## amorphous B37N31Si17H15 at 2.636 g/cm³
r2SCAN+rVV10 results
remark: a learned potential made the glass
Cahill-Pohl minimum thermal conductivity at 300 K: 1.8 W/(m·K)
Cahill–Pohl κ$_{min}$(T → ∞): 3.1 W/(m·K)
longitudinal acoustic (LA) sound velocity v$_{LA}$: 10.7 km s⁻¹
transverse sound velocity: 6.19 km s⁻¹

## melt-quenched amorphous 32.8MgO·32.8ZnO·13Ga$_{2}$O$_{3}$·21.5HfO$_{2}$
r2SCAN+rVV10 results
remark: a learned potential made the glass
specific heat capacity in the harmonic approximation at 100 K: 0.188 kJ/(kg K)
specific heat capacity in the harmonic approximation at 150 K: 0.284 kJ/(kg K)
specific heat capacity in the harmonic approximation at 200 K: 0.358 kJ/(kg K)
specific heat capacity in the harmonic approximation at 250 K: 0.414 kJ/(kg K)
specific heat capacity in the harmonic approximation at 300 K: 0.454 kJ/(kg K)
specific heat capacity in the harmonic approximation at 400 K: 0.504 kJ/(kg K)